Computed values

| crystal | symmetry | system | method | remark | surface energy [J/m²] |
|---|---|---|---|---|---|
| AgBi₃O₆ | P2/m | (1 1 0) facet | r2SCAN | - | 0.39 |
| BiZr₂O₂ | I4/mmm | (0 0 1) facet | r2SCAN+rVV10 | - | 1.17 |
| NaRhBi | Pnma | (1 0 1) facet | r2SCAN+rVV10 | - | 0.59 |
| Ti₂TlC | P6₃/mmc | (101̄0) facet | r2SCAN | - | 1.80 |
| Mn₆Si₂B | P6̄2m | (112̄1) facet | r2SCAN | - | 1.91 |
| Sr₃Ga₈ | Immm | (0 1 1) facet | r2SCAN | - | 0.82 |
| Mg6Ir | Cmcm | (111) surface | r2SCAN | - | 0.93 |
| MoBe3 | R-3m | (01-12) surface | r2SCAN | - | 3.22 |
| Cd2SnGeP4 | I-4 | (001) surface | r2SCAN | - | 0.78 |
| ordered BeSn₀.₅Ge₀.₅P₂ | I4̄ | (1 0 2) facet | r2SCAN | - | 1.08 |
| Ge₃P₄ | P4̄3m | (1 1 0) facet | r2SCAN | - | 0.77 |
| AgAlS₂ | P3m1 | (101̄0) facet | r2SCAN+rVV10 | may be polar | 0.66 |
| Sr₆Nb₂O₁₁ | P1 | (1 2̄ 1) facet | r2SCAN | - | 1.00 |
| ScAlCO | R-3m | (01-15) surface | r2SCAN | - | 1.69 |
| Y₅HfN₅ | C2/m | (2 0 1̄) facet | r2SCAN | - | 1.15 |
| ordered LiIn₀.₅Al₀.₅Te₂ | I4̄ | (1 0 1) facet | r2SCAN | - | 0.36 |
| ordered InSb₀.₅As₀.₅ | P4̄m2 | (1 0 0) facet | r2SCAN | - | 0.48 |
| V₂Mn₃Al | Cmmm | (0 0 1) facet | r2SCAN | - | 1.98 |
| MnFeSi₂ | P2₁ | (0 0 1) facet | r2SCAN | - | 1.89 |
| ErFe₄B | P6/mmm | (112̄1) facet | r2SCAN | - | 2.41 |
| Ni4Sn | Imma | (121) surface | r2SCAN | - | 1.65 |
| SmNi₂As₂ | I4/mmm | (1 0 3) facet, ISPIN = 1 | r2SCAN | - | 0.71 |
| Sr₆CdZr(BO₃)₆ | R3̄ | (32̄1̄2) facet | r2SCAN | may be polar | 1.14 |
| SrPt₂As₂ | P2₁/c | (1 0 1̄) facet | r2SCAN+rVV10 | - | 0.93 |